First-principles data

At the DFT-r2SCAN level, CrB-type BNb ((010) in-plane biaxial strain of +1.5%) shows a DOS within ~0.2 eV of E_F of 0.222 states/eV per atom, a mean Fermi velocity ⟨v_F⟩ of 6.021 10⁵ m/s, a strain energy of 9.765 meV per atom and an average of the two in-plane principal stresses (tension taken as positive) of 8.966 GPa.
According to optB88-vdW, CHf3N3Ti (Pmm2) (remark: doubtful: the k-mesh, or the interpolation on it, may be too coarse) has a DOS within ~0.2 eV of E_F of 0.325 states/eV per atom.